Calculated properties

According to HSE06, the (110) surface of Ga2GeS (I-42d) (ending in Ga2GeS over Ga2GeS, from the bulk band edges) has an E$_{vac}$ − E$_{VBM}$ of 5.4 eV.
According to r2SCAN, a configurationally random alloy of In$_{1.792}$Lu$_{0.208}$O$_3$ (Ia$\bar{3}$) has a V/N of 13 Å3/atom.
At the r2SCAN+U level, the melilite-type Ba$_2$FeGe$_2$O$_7$ (1 1 0) surface (Ba-terminated, with 2 O beneath and, on the other side, GeO-terminated, with 2 O beneath) shows a mean surface energy γ of 0.90 J/m^2, a lowest empty surface level below the bottom of the conduction band of 0.51 eV and a mean tensile surface stress averaged over in-plane directions of -0.1 N/m.
At the r2SCAN level, a configurationally random alloy of Al$_{0.938}$Mo$_{0.062}$N (P6$_3$mc) shows a formation energy per atom of -1.5 eV atom⁻¹.
At the r2SCAN+rVV10 level, the (110) surface of NaErCl4 (P2/c) (ending in Cl over Cl) shows a vertical relaxation of surface chlorine (negative towards the centre of the slab) of -0.04 Å.
According to HSE06, the Sr$_2$ZrO$_4$ (1 1 1) surface (Pbam) (terminated by 2 O, with SrO beneath, from the bulk band edges) has an electron affinity χ of 0.2 eV.
According to r2SCAN, the Ir$_4$Si$_5$ (1 1 0) surface (P2$_1$/m) (Si-terminated, with Si and 3 Si beneath) has a work function Φ of 4.8 eV.
According to r2SCAN+rVV10 with HSE06 band edges, Al vacancy in In7AlP8 (F-43m) (in the growth that favours it most) (remark: further charges may be stable) has a formation energy with the Fermi level at midgap of 2.47 eV.
According to r2SCAN+U, the orthorhombic chromium(III) vanadate (1 1 2) surface (Cmcm) (terminated by 2 O, with O beneath, from the bulk band edges) has an E$_{vac}$ − E$_{VBM}$ of 7.5 eV.
At the r2SCAN+rVV10 level, GeSiAsP (P3m1) shows a geometric thickness of one layer (without vdW radii) of 4.49 Å, a lattice strain on going from bulk to free-standing monolayer of -0.3 %, an interlayer distance in the bulk crystal of 7.77 Å and a shortest interatomic distance between layers of 3.90 Å.
According to r2SCAN, a V$_\text{Si}$-C$_\text{Si}$ pair in beta-trisilicon tetranitride (P6$_3$/m) (remark: the host may rearrange around C_Si–v_Si(-2); C_Si–v_Si can rearrange into a lower defect) has a metastable (-3/-2) defect level above the top of the valence band of 2.66 eV.
At the r2SCAN+U level, the In$_2$TiO$_3$ (1 0 1) surface (Pnma) (In-terminated, with In and O beneath) shows a specific surface energy of 0.2 J/m^2.
According to r2SCAN on a learned potential's paths, Cu migration by the vacancy mechanism in triclinic CuWO4 (P-1) (charge: 2, path: the easiest) has an activation barrier for hopping of 1.43 eV.
According to HSE06, a Pt$_\text{Si}$-Ge$_\text{Si}$ pair in diamond cubic elemental silicon (remark: shallow levels aren't counted) has a highest thermodynamically stable charge state of 2 e and a lowest stable charge state q$_{min}$ of -1 e.
According to r2SCAN, the SnB$_4$S$_7$ (2 1 0) surface (Pmn2$_1$) (S-terminated, with BS and S beneath) has a lowest empty surface level below the bottom of the conduction band of 0.65 eV and a half the trace of the surface stress tensor (tensile positive) of -0.2 N/m.
According to HSE06, the CaCrO$_3$ (0 1 0) surface (Pnma) (O-terminated, with Cr beneath, from the bulk band edges) has an electron affinity χ of 5.2 eV.